Within MACE-MPA-0 (machine-learned potential), neutral Vac_Na in rhombohedral sodium azide (32-atom cell, N-rich) is found to have a formation energy of 1.29 eV.
Within r2SCAN+D3(BJ), TaMo3S4Se4 in Pm, No. 6 is found to have a lattice constant a of 7.332 Å, a lattice constant b of 3.285 Å, a lattice constant c of 9.835 Å, a density of 6.471 g/cm³, a mean distance to the nearest neighbour of 2.447 Å and a β of the conventional cell of 98.55 °.
vanadium dioxide in Pbca, No. 61 was studied in WC, where its largest spin moment on one atom equals 1.049 μB.
Sc2Se3 in P-3m1 was studied in r2SCAN+D3(BJ), where its formation energy equals -1.92 eV per atom.
Within r²SCAN, PdZrAs2 (100) in P4/nmm, No. 129 (7.7 Å film) is found to have a density of states within about 0.2 eV of the Fermi level of 0.568 states/eV per atom.
Within HSE06, Pb4SnSSe4 (11-20) in R3m, No. 160 (6.4 Å film) is found to have an electron affinity of 3.74 eV.
Pt substituting for Au in L10 AuCu in P4/mmm (1 in 16) was studied in optB88-vdW (remark: doubtful: it includes the strain energy of another functional's geometry), where its substitution energy equals -0.26 eV.
Within HSE06, Cd substituting for In (site 3 of 3) in AgIn5 in P4/mmm (1 in 20) is found to have a substitution energy of 0.00 eV.
TiTaGe (001) in I4/mmm, No. 139 (7.1 Å film) was studied in r2SCAN+SOC, where its surface energy equals 1.46 J/m².
Within TASK, P_S (next to 1 Hf and 2 Sn) in a sheet of HfSnS4 (6.25% P) (remark: doubtful) is found to have an ionization energy of 6.84 eV.
LiScPdGe (110) in F-43m, No. 216 (6.6 Å film) was studied in PET-OMat-S (machine-learned potential), where its surface energy equals 1.11 J/m².
Mo3Al8 in C2/m, No. 12 was studied in r²SCAN, where its lattice constant a equals 9.174 Å, its lattice constant b equals 3.632 Å, its lattice constant c equals 10.03 Å and its β of the conventional cell equals 100.9 °.